Simulation summary

When Tl₂SnCl₄F₂(101) surface (space group I4/mmm, #139) is calculated with r2SCAN+rVV10, the ionization potential (semilocal DFT) is 7.85 eV and the electron affinity (semilocal DFT) is 3.89 eV.